* α-cristobalite SiO2(101) terminated by 4.9 non-geminal single silanol groups per nm², reaction O-H* + MgCp2 → O-Mg(C5H5)* + CpH (first ligand exchange), 1.63 nm² cell: r2SCAN+rVV10 (remark: this method missed its lab check on barriers) Ea from the adsorbed state 0.35 eV, ETS relative to separated reactants -0.49 eV, reverse barrier from the adsorbed products 0.54 eV, effective energy barrier including the desorption step (largest climb from any state to any later state) 0.71 eV
* H-Si(100) surface (2×1, 1 H on each dimer atom), etch step (*O)2(*SiH)SiF + HF(g) → (*O)(*SiH)SiF2 + *OH (HF breaking the Si-O back bond; O inserted in two of its back bonds), 1.18 nm² cell: HSE06-D3(BJ)//r2SCAN+rVV10 with a CCSD(T) cluster correction (remark: r2SCAN+rVV10 missed its lab check on barriers) Ea (from the adsorbed state) 1.09 eV, TS energy relative to isolated reactants 0.77 eV, Ea,rev 1.18 eV